DFT results

Calculations on Cu4CrF7 in R3m with r²SCAN yield a maximum site-projected spin moment of 2.940 Bohr magnetons. Calculations on a sheet of NiPtO4 with r²SCAN yield an IP of 7.64 eV. Calculations on the Ti-W compound TiW in Cmmm, orthorhombic (+3% (010) biaxial strain) with PBE yield a volume of 16.7 Å^3/atom. With PBE, we obtain for barium iron niobium oxide (Ba2FeNbO6) in P4/mmm, tetragonal (FM state) a volume of 13.7 Å^3/atom. Calculations on InAlO3 in R3m (-1.5% biaxial strain in the (10-10) plane) with HSE06@PBE yield a calculated bandgap of 3.69 eV. Calculations on cubic perovskite CsCdF3 in Pm-3m (+3% biaxial strain in the (111) plane, other dimensions held) with r²SCAN yield an electron band mass of 0.43 m_0. Calculations on silver aluminum platinum oxide (AgAlPt3O8) in R3m, rhombohedral (+1% (0001) biaxial strain) with PBEsol yield a strain energy of 2.023 meV/atom and an avg. in-plane stress (+ = tension) of 2.971 GPa. With PBEsol, we obtain for ZrNbCN in R3m (+2% uniaxial strain along [11-20]) a density of states within about 0.2 eV of the Fermi energy of 0.335 states/eV per atom, a mean Fermi velocity ⟨v_F⟩ of 6.645 10⁵ m/s, a strain energy of 5.670 meV/atom and a uniaxial stress σ (positive in tension) of 8.037 GPa.